Calculated properties

alpha-Bi2Se3, substitutional Cl on the Se site, at the 6c position, 3 × Bi at ⟨d⟩ = 2.85 Å; HSE06 hybrid DFT; nearest-neighbour Cl–Bi distance, charge state +1 2.92 Å; displacement of Cl from the lattice site in charge state +1 0.15 Å